Simulation summary

HfO2 (Pca21), interstitial Ru, in the lowest form on its migration path | DFT-PBEsol (remark: a rival form or path lies close; the supercell may bias an open shell's anisotropy; not checked against measurements) | lowest principal value of the force dipole tensor at defect charge q = +1, Fermi level at the top of the valence band (positive when it dilates the crystal): 17.8 eV | elastic dipole P_mid (intermediate eigenvalue, positive for outward expansion of the crystal), charge +1, E_F = VBM: 19.6 eV | highest elastic dipole principal value for the defect with charge +1, Fermi level at the top of the valence band (expansion positive): 26.0 eV
elemental silicon-I, H–C defect pair (H_i–C_i), lowest-energy structure taken separately for each charge | DFT-HSE06 | lowest principal value of the force dipole tensor at defect charge q = -1, Fermi level at the top of the valence band (positive when it dilates the crystal): -6.0 eV | elastic dipole P_mid (intermediate eigenvalue, positive for outward expansion of the crystal), charge -1, E_F = VBM: 2.9 eV | highest elastic dipole principal value for the defect with charge -1, Fermi level at the top of the valence band (expansion positive): 13.8 eV